Calculated properties

At the r²SCAN+rVV10 with HSE06 band edges level, Pt(111) on ZnO(10−10) (wurtzite structure) shows an electron injection barrier of 0.766 eV. When Pt on ZnO is measured, the Schottky barrier for electrons is 0.75 eV (300 K, vacuum cleaved, photoresponse).

According to r²SCAN with HSE06 band edges, the Na/Si(100) interface has an electron injection barrier of 0.744 eV and a hole injection barrier of 0.375 eV. Experimentally, Na on Si has a Schottky barrier for electrons of 0.43 eV (300 K, n-type).

At the r²SCAN with hybrid band edges level, a-Al0.5Si0.5O1.07N0.46/4H-SiC (remark: a learned potential made the glass; this method failed a lab check: barrier for electrons) shows a conduction-band offset ΔEc (Al0.5Si0.5O1.07N0.46 minus 4H-SiC) of 1.51 eV.

According to r²SCAN+rVV10 with HSE06 band edges, Ru(0001) on top of tetragonal BaTiO3(110) (remark: this method failed a lab check: a barrier's change between two metals on one substrate) has an electron injection barrier of 0.0642 eV and a hole injection barrier of 3.22 eV.

According to r²SCAN+rVV10 with HSE06 band edges, Ru5Si3(110) on top of La2GeI2(0001) (remark: this method failed a lab check: a barrier's change between two metals on one substrate) has an electron injection barrier of -0.0110 eV and a hole injection barrier of 0.647 eV.

At the r²SCAN with HSE06 band edges level, the Tb/BeTe(001) interface (remark: this method failed a lab check: a barrier's change between two contacts on one III–V crystal; this method failed a lab check: a barrier's change between two nitrides or other such compounds on Si or Ge; 4f levels left out) shows an electron injection barrier of 1.15 eV and a hole injection barrier of 1.26 eV.

At the r²SCAN with HSE06 band edges level, the Ca5Si3/Si(111) interface shows an electron injection barrier of 0.638 eV and a hole injection barrier of 0.481 eV.

At the r²SCAN+rVV10 with HSE06 band edges level, Co2MnSi(211) on top of LaCuOS(101) (remark: this method failed a lab check: a barrier's change between two metals on one substrate) shows an electron injection barrier of 1.62 eV and a hole injection barrier of 1.24 eV.

According to r²SCAN+rVV10 with HSE06 band edges, Nb3Sn(110) on top of BeSe(110) (remark: this method failed a lab check: a barrier's change between two metals on one substrate) has an electron injection barrier of 1.22 eV and a hole injection barrier of 2.11 eV.

At the r²SCAN+rVV10 with HSE06 band edges level, YSi(010) on top of MoSe2(0001) (remark: this method failed a lab check: a barrier's change between two metals on one substrate) shows an electron injection barrier of 0.403 eV and a hole injection barrier of 0.998 eV.

At the r²SCAN with HSE06 band edges level, HfC on Ga2AsSb(110) (remark: this method failed a lab check: a barrier's change between two contacts on one III–V crystal; this method failed a lab check: a barrier's change between two nitrides or other such compounds on Si or Ge) shows an electron injection barrier of -0.106 eV and a hole injection barrier of 0.517 eV.

At the r²SCAN with hybrid band edges level, a-TiO2/GaN (remark: a learned potential made the glass; this method failed a lab check: barrier for electrons) shows a conduction-band offset ΔEc (TiO2 minus GaN) of 0.583 eV. In the lab, the interface of GaN with TiO2 shows a conduction band offset of 0.34 eV (GaN's edge is the higher, oxidised Ti film, XPS).

At the r²SCAN+rVV10 with HSE06 band edges level, single-layer MoTe2/NbC(100) (remark: this method failed a lab check: a barrier's change between two contacts, against spectra) shows an electron injection barrier of 0.249 eV and a hole injection barrier of 1.13 eV.

According to r²SCAN with HSE06 band edges, the Sb/BeTe(001) interface (remark: this method failed a lab check: a barrier's change between two contacts on one III–V crystal; this method failed a lab check: a barrier's change between two nitrides or other such compounds on Si or Ge) has an electron injection barrier of 1.96 eV and a hole injection barrier of 0.452 eV.

According to r²SCAN+rVV10 with HSE06 band edges, monolayer MoSe2 on NbS2 (remark: this method failed a lab check: a barrier's change between two contacts, against spectra) has an electron injection barrier of 1.75 eV and a hole injection barrier of 0.0510 eV.

According to r²SCAN+rVV10 with HSE06 band edges, ZrH2(101) on top of ZnF2(101) (remark: this method failed a lab check: a barrier's change between two metals on one substrate) has an electron injection barrier of 1.61 eV and a hole injection barrier of 4.54 eV.